Calculated properties

r²SCAN+rVV10 with HSE06 band edges run on SrGeTeO6(0001) [P312]/BaAgSb(10-10) [P6_3/mmc] heterostructure finished: valence offset (film less substrate) = -4.29 eV, conduction offset (film less substrate) = 0.60 eV
r²SCAN+rVV10 run on ZrRh3(100) [Pm-3m]/Sb2Se3(100) [Pnma] finished: shortest distance across = 2.37 Å, interface dipole = -0.46 eV
r²SCAN+rVV10 with HSE06 band edges run on Ti3O(10-10) [P-31c] on top of La2Si2O7(001) [P2_1/c] (remark: this method failed a lab check: a barrier's change between two metals on one substrate) finished: electron barrier = 2.37 eV, hole barrier = 4.58 eV
r²SCAN+rVV10 run on interface between Cu(001) and Nb2C(01−11) (anti-CdI2 structure) finished: work of separation = 3.36 J/m², work of adhesion (at most twice the metal's surface energy) = 3.36 J/m², contact angle = 49 degrees, spacing = 1.99 Å